Computed values

Formula & System & Method & Remark & Effective barrier including desorption, defined as the largest rise from any state to a later state [eV] \\
\hline
Si(111), with one H on each top Si atom & etch step (*Si)SiH3 + H(g) → *Si• + SiH4(g) (H• breaking the last Si-Si back bond; once the site has reacted with 2 H2), 1.15 nm² cell & HSE06-D3(BJ)//r2SCAN+rVV10 & this method missed its lab check on barriers; its electronic state is in doubt; no saddle was found; semilocal DFT tends to lower or remove radicals' barriers & 0.32 \\